First-principles data

Crystal; System; Theory; Remark; Result
wurtzite AlN with 12.5% Mg and 12.5% Hf on the cation sublattice; stress-free, one quasi-random Al36Mg6Hf6N48 cell, single domain; DFT (r2SCAN); not checked against measurements; "piezoelectric constant e33 2.34 C/m²; piezoelectric constant e31 -0.72 C/m²; piezoelectric constant e15 -0.25 C/m²; piezoelectric constant e31,f of a clamped film -1.84 C/m²"
wurtzite Al₀.₇₅Sc₀.₂₅N containing 12.5 at.% boron relative to total cations; stress-free, one quasi-random Al30Sc12B6N48 cell, single domain; DFT (r2SCAN); not checked against measurements; "piezoelectric constant e33 2.67 C/m²; piezoelectric constant e31 -0.61 C/m²; piezoelectric constant e15 -0.21 C/m²; piezoelectric constant e31,f of a clamped film -2.05 C/m²"
Pca2₁ ZrO₂ with 6.25% Ce on the cation sites; (111) film at -2% biaxial strain, one quasi-random Zr30Ce2O64 cell, single domain, axis 1 the long one and 3 along the polarization as counted from fluorite; DFT-PBEsol; not checked against measurements; "piezoelectric constant e33 -2.17 C/m²; piezoelectric constant e31 -1.13 C/m²; piezoelectric constant e32 -1.94 C/m²; piezoelectric constant e15 -0.11 C/m²; piezoelectric constant e24 0.84 C/m²"
HfO₂ (polar orthorhombic, No. 29) doped with Al and Ta on 6.25% and 6.25% of the cation sites respectively; (001) film at -2% biaxial strain, one quasi-random Hf28Al2Ta2O64 cell, single domain, axis 1 the long one and 3 along the polarization as counted from fluorite; DFT (LDA); not checked against measurements; "piezoelectric constant e33 -0.99 C/m²; piezoelectric constant e31 -1.10 C/m²; piezoelectric constant e32 -1.50 C/m²; piezoelectric constant e15 -0.19 C/m²; piezoelectric constant e24 0.68 C/m²"
wurtzite AlN with 8.33% Zn and 8.33% Si on the cation sublattice; (0001) film at +2% biaxial strain, one quasi-random Al40Zn4Si4N48 cell, single domain; DFT (r2SCAN); not checked against measurements; "piezoelectric constant e33 1.73 C/m²; piezoelectric constant e31 -0.42 C/m²; piezoelectric constant e15 -0.16 C/m²; piezoelectric constant e31,f of a clamped film -0.97 C/m²"
orthorhombic Pca2₁ HfO₂ with Zr on 75% of cation sites, the dopants ordered in consecutive neighbouring cation planes perpendicular to the polar phase's a axis; stress-free, Zr24Hf8O64 cell, single domain, axis 1 the long one and 3 along the polarization as counted from fluorite; DFT-PBEsol; not checked against measurements; "piezoelectric constant e33 -1.51 C/m²; piezoelectric constant e31 -1.55 C/m²; piezoelectric constant e32 -1.70 C/m²; piezoelectric constant e15 -0.25 C/m²; piezoelectric constant e24 0.75 C/m²"
Pca2₁ HfO₂ with 6.25% Si on the cation sites; (111) film at -2% biaxial strain, one quasi-random Hf30Si2O64 cell, single domain, axis 1 the long one and 3 along the polarization as counted from fluorite; DFT (r2SCAN); not checked against measurements; "piezoelectric constant e33 -2.07 C/m²; piezoelectric constant e31 -2.45 C/m²; piezoelectric constant e32 -1.83 C/m²; piezoelectric constant e15 -0.50 C/m²; piezoelectric constant e24 0.81 C/m²"
polar orthorhombic (Pca21) Hf₀.₅Zr₀.₅O₂ with Ba on 3.12% of the cation sites and compensating vacancies on 1.56% of the O sites; (001) film at +1% biaxial strain, one quasi-random Zr16Hf15BaO63 cell, single domain, axis 1 the long one and 3 along the polarization as counted from fluorite; DFT-PBEsol; not checked against measurements; "piezoelectric constant e33 -1.71 C/m²; piezoelectric constant e31 -2.09 C/m²; piezoelectric constant e32 -1.84 C/m²; piezoelectric constant e15 -0.40 C/m²; piezoelectric constant e24 0.56 C/m²"
wurtzite GaN containing 33.3 at.% lanthanum relative to total cations; stress-free, one quasi-random Ga32La16N48 cell, single domain; hybrid DFT (HSE06); not checked against measurements; "piezoelectric constant e33 0.98 C/m²; piezoelectric constant e31 -0.92 C/m²; piezoelectric constant e15 -0.60 C/m²; piezoelectric constant e31,f of a clamped film -1.38 C/m²"
Pca2₁ Hf₀.₅Zr₀.₅O₂ with 6.25% Nb on cation sites and 3.12% N on anion sites; stress-free, one quasi-random Hf15Zr15Nb2O62N2 cell, single domain, axis 1 the long one and 3 along the polarization as counted from fluorite; hybrid DFT (HSE06); not checked against measurements; "piezoelectric constant e33 -1.43 C/m²; piezoelectric constant e31 -2.43 C/m²; piezoelectric constant e32 -1.87 C/m²; piezoelectric constant e15 -0.43 C/m²; piezoelectric constant e24 0.69 C/m²"
wurtzite Al0.75Sc0.25N with Y on 8.33% of the cation sites; stress-free, one quasi-random Al32Sc12Y4N48 cell, single domain; DFT-PBEsol; not checked against measurements; "piezoelectric constant e33 2.53 C/m²; piezoelectric constant e31 -0.76 C/m²; piezoelectric constant e15 -0.31 C/m²; piezoelectric constant e31,f of a clamped film -2.36 C/m²"
polar orthorhombic (Pca21) Hf0.5Zr0.5O2 with Al on 6.25% of the cation sites, Si on 3.12% of the cation sites and compensating vacancies on 1.56% of the O sites; stress-free, one quasi-random Zr15Hf14Al2SiO63 cell, single domain, axis 1 the long one and 3 along the polarization as counted from fluorite; DFT (r2SCAN); "not checked against measurements; the polar phase is strongly distorted"; "piezoelectric constant e33 -1.59 C/m²; piezoelectric constant e31 -2.04 C/m²; piezoelectric constant e32 -1.52 C/m²; piezoelectric constant e15 -0.40 C/m²; piezoelectric constant e24 0.81 C/m²"
polar orthorhombic (Pca21) Hf0.5Zr0.5O2 with Er on 6.25% of the cation sites and compensating vacancies on 1.56% of the O sites; (111) film at 0% biaxial strain, one quasi-random Hf15Zr15Er2O63 cell, single domain, axis 1 the long one and 3 along the polarization as counted from fluorite; DFT (LDA); not checked against measurements; "piezoelectric constant e33 -1.42 C/m²; piezoelectric constant e31 -0.86 C/m²; piezoelectric constant e32 -1.41 C/m²; piezoelectric constant e15 -0.09 C/m²; piezoelectric constant e24 0.74 C/m²"
wurtzite GaN containing 20.8 at.% scandium relative to total cations; stress-free, one quasi-random Ga38Sc10N48 cell, single domain; r2SCAN+rVV10; not checked against measurements; "piezoelectric constant e33 1.32 C/m²; piezoelectric constant e31 -0.50 C/m²; piezoelectric constant e15 -0.29 C/m²; piezoelectric constant e31,f of a clamped film -1.04 C/m²"
wurtzite AlN with Ge on 18.8% of the cation sites and compensating vacancies on 6.25% of the cation sites; stress-free, one quasi-random Al36Ge9N48 cell, single domain; r2SCAN+rVV10; not checked against measurements; "piezoelectric constant e33 1.47 C/m²; piezoelectric constant e31 -0.60 C/m²; piezoelectric constant e15 -0.31 C/m²; piezoelectric constant e31,f of a clamped film -1.01 C/m²"
polar orthorhombic (Pca21) Hf0.5Zr0.5O2 with Se on 3.12% of the anion sites; stress-free, one quasi-random Hf16Zr16O62Se2 cell, single domain, axis 1 the long one and 3 along the polarization as counted from fluorite; DFT-PBEsol; not checked against measurements; "piezoelectric constant e33 -1.62 C/m²; piezoelectric constant e31 -1.20 C/m²; piezoelectric constant e32 -1.98 C/m²; piezoelectric constant e15 -0.25 C/m²; piezoelectric constant e24 0.57 C/m²"
wurtzite AlN with La on 16.7% of the cation sites; (0001) film at +3% biaxial strain, one quasi-random Al40La8N48 cell, single domain; DFT (r2SCAN); not checked against measurements; "piezoelectric constant e33 1.63 C/m²; piezoelectric constant e31 -0.40 C/m²; piezoelectric constant e15 -0.34 C/m²; piezoelectric constant e31,f of a clamped film -0.99 C/m²"
polar orthorhombic (Pca21) ZrO₂ with Mg on 3.12% of the cation sites and compensating vacancies on 1.56% of the O sites; (111) film at +3% biaxial strain, one quasi-random Zr31MgO63 cell, single domain, axis 1 the long one and 3 along the polarization as counted from fluorite; r2SCAN+rVV10; "not checked against measurements; the polar phase is strongly distorted"; "piezoelectric constant e33 -1.26 C/m²; piezoelectric constant e31 -2.24 C/m²; piezoelectric constant e32 -2.50 C/m²; piezoelectric constant e15 -0.24 C/m²; piezoelectric constant e24 1.12 C/m²"
wurtzite AlN with Lu on 33.3% of the cation sites; (0001) film at +1% biaxial strain, one quasi-random Al32Lu16N48 cell, single domain; DFT-PBEsol; not checked against measurements; "piezoelectric constant e33 2.56 C/m²; piezoelectric constant e31 -0.74 C/m²; piezoelectric constant e15 -0.24 C/m²; piezoelectric constant e31,f of a clamped film -2.38 C/m²"
polar orthorhombic (Pca21) ZrO₂ with Zn on 3.12% of the cation sites and compensating vacancies on 1.56% of the O sites; (001) film at -2% biaxial strain, one quasi-random Zr31ZnO63 cell, single domain, axis 1 the long one and 3 along the polarization as counted from fluorite; r2SCAN+rVV10; "not checked against measurements; functionals disagree widely"; piezoelectric constant e33 -0.88 C/m²
noncentrosymmetric orthorhombic Pca2₁ polymorph of Hf₀.₅Zr₀.₅O₂; (101) film at 0% biaxial strain, one quasi-random Hf16Zr16O64 cell, single domain, axis 1 the long one and 3 along the polarization as counted from fluorite; DFT (r2SCAN); not checked against measurements; "piezoelectric constant e33 -1.38 C/m²; piezoelectric constant e31 -1.86 C/m²; piezoelectric constant e32 -1.66 C/m²; piezoelectric constant e15 -0.29 C/m²; piezoelectric constant e24 0.68 C/m²"
HfO₂ (polar orthorhombic, No. 29) doped with Si and Ti on 3.12% and 3.12% of the cation sites respectively; stress-free, one quasi-random Hf30SiTiO64 cell, single domain, axis 1 the long one and 3 along the polarization as counted from fluorite; hybrid DFT (HSE06); not checked against measurements; "piezoelectric constant e33 -1.82 C/m²; piezoelectric constant e31 -3.01 C/m²; piezoelectric constant e32 -1.73 C/m²; piezoelectric constant e15 -0.67 C/m²; piezoelectric constant e24 0.56 C/m²"
wurtzite Zn0.67Mg0.33O with Se on 2.08% of the anion sites; stress-free, one quasi-random Zn32Mg16O47Se cell, single domain; DFT (LDA); not checked against measurements; "piezoelectric constant e33 1.49 C/m²; piezoelectric constant e31 -0.66 C/m²; piezoelectric constant e15 -0.49 C/m²; piezoelectric constant e31,f of a clamped film -1.48 C/m²"
wurtzite GaN with 8.33% Mg and 8.33% Zr on the cation sublattice; (0001) film at 0% biaxial strain, one quasi-random Ga40Mg4Zr4N48 cell, single domain; DFT (LDA); not checked against measurements; "piezoelectric constant e33 1.31 C/m²; piezoelectric constant e31 -0.54 C/m²; piezoelectric constant e15 -0.33 C/m²; piezoelectric constant e31,f of a clamped film -0.98 C/m²"
polar orthorhombic (Pca21) ZrO2 with La on 6.25% of the cation sites, compensating vacancies on 1.56% of the O sites and uncompensated vacancies on 1.56% of the O sites; stress-free, one quasi-random Zr30La2O62 cell, single domain, axis 1 the long one and 3 along the polarization as counted from fluorite; DFT-PBEsol; "not checked against measurements; the gap is narrow, which makes responses unsure"; "piezoelectric constant e33 -1.75 C/m²; piezoelectric constant e31 -1.42 C/m²; piezoelectric constant e32 -1.87 C/m²; piezoelectric constant e15 -0.27 C/m²; piezoelectric constant e24 0.71 C/m²"
polar orthorhombic (Pca2_1) Hf₀.₅Zr₀.₅O₂, La on 3.12% of cation sites, Gd on 3.12% of cation sites, compensating O vacancies on 1.56% of O sites; stress-free, one quasi-random Hf15Zr15LaGdO63 cell, single domain, axis 1 the long one and 3 along the polarization as counted from fluorite; hybrid DFT (HSE06); not checked against measurements; "piezoelectric constant e33 -1.38 C/m²; piezoelectric constant e31 -1.74 C/m²; piezoelectric constant e32 -1.66 C/m²; piezoelectric constant e15 -0.29 C/m²; piezoelectric constant e24 0.55 C/m²"
wurtzite AlN with Y on 8.33% of the cation sites; (0001) film at -1% biaxial strain, one quasi-random Al44Y4N48 cell, single domain; r2SCAN+rVV10; not checked against measurements; "piezoelectric constant e33 1.52 C/m²; piezoelectric constant e31 -0.72 C/m²; piezoelectric constant e15 -0.42 C/m²; piezoelectric constant e31,f of a clamped film -1.24 C/m²"
Pca2₁ ZrO₂ with 6.25% Ti on the cation sites; (001) film at -1% biaxial strain, one quasi-random Zr30Ti2O64 cell, single domain, axis 1 the long one and 3 along the polarization as counted from fluorite; DFT-PBEsol; not checked against measurements; "piezoelectric constant e33 -1.38 C/m²; piezoelectric constant e31 -1.65 C/m²; piezoelectric constant e32 -2.08 C/m²; piezoelectric constant e15 -0.27 C/m²; piezoelectric constant e24 0.88 C/m²"
polar orthorhombic (Pca21) HfO2 with Al on 12.5% of the cation sites and F on 6.25% of the anion sites; stress-free, one quasi-random Hf28Al4O60F4 cell, single domain, axis 1 the long one and 3 along the polarization as counted from fluorite; r2SCAN+rVV10; "not checked against measurements; a more distorted form of the stress-free polar phase is lower"; "piezoelectric constant e33 -1.67 C/m²; piezoelectric constant e31 -3.15 C/m²; piezoelectric constant e32 -1.96 C/m²; piezoelectric constant e15 -0.58 C/m²; piezoelectric constant e24 0.45 C/m²"
wurtzite Al0.75Sc0.25N with Ca on 4.17% of the cation sites and Zr on 4.17% of the cation sites; stress-free, one quasi-random Al32Sc12Zr2Ca2N48 cell, single domain; hybrid DFT (HSE06); not checked against measurements; "piezoelectric constant e33 2.32 C/m²; piezoelectric constant e31 -0.70 C/m²; piezoelectric constant e15 -0.30 C/m²; piezoelectric constant e31,f of a clamped film -2.04 C/m²"
wurtzite AlN with 4.17% Mg and 4.17% Ge on the cation sublattice; stress-free, one quasi-random Al44Mg2Ge2N48 cell, single domain; DFT (r2SCAN); not checked against measurements; "piezoelectric constant e33 1.44 C/m²; piezoelectric constant e31 -0.57 C/m²; piezoelectric constant e15 -0.31 C/m²; piezoelectric constant e31,f of a clamped film -0.96 C/m²"
wurtzite ZnO containing 8.33 at.% cadmium relative to total cations; stress-free, one quasi-random Zn44Cd4O48 cell, single domain; r2SCAN+rVV10; not checked against measurements; "piezoelectric constant e33 1.37 C/m²; piezoelectric constant e31 -0.68 C/m²; piezoelectric constant e15 -0.54 C/m²; piezoelectric constant e31,f of a clamped film -1.44 C/m²"